Computed values

crystal & space group & theory & result \\
\hline
ScNiAs & F-43m & HSE06 & heat of formation -1.14 eV/atom \\
WAlB MAB phase(111) & - & PBEsol & E_vac − EF 4.49 eV \\
Na3Cu2AuO6 & C2/m, No. 12 & r²SCAN+U & volume 12.1 Å³ per atom \\
Na3LiMg4Al2(PO4)6 & C2, No. 5 & r2SCAN & computed band gap 5.88 eV \\
CuFe6Ga2Ge2Te6 & P-3m1, No. 164 & r2SCAN & calculated density 6.51 g cm⁻³; decomposition energy (negative if stable) 67 meV/atom; cohesive energy of the solid 3.60 eV/atom; Fermi-level density of states 0.25 per eV per atom \\
Sn5Sb2 & R-3m, No. 166 & r2SCAN & rms Fermi velocity 12.94 10⁵ m/s; a-axis plasma energy ħω_p 9.77 eV; intraband plasma frequency for b-axis polarisation 9.77 eV; Drude plasma frequency for E ∥ c 6.28 eV \\
LiAuZn2 & Fm-3m & r2SCAN & heat of formation -0.38 eV/atom \\
CaBi2Te4 & R-3m, No. 166 & r²SCAN+rVV10 & computed band gap 1.04 eV \\
NaTiPdAgBi2 & I212121 & r2SCAN & magnetization M 0.00 μB per atom \\
AlGe8Sb & R3m & r²SCAN+rVV10 & heat of formation 0.00 eV/atom \\
Cu6CdZn5 & P-3m1, No. 164 & r2SCAN & modulus of elasticity in shear 36.9 GPa; modulus of elasticity in tension 101 GPa \\
Sc4Se3S2 & R-3m, No. 166 & r²SCAN+rVV10, from the Fermi surface & mean plasma frequency 2.31 eV \\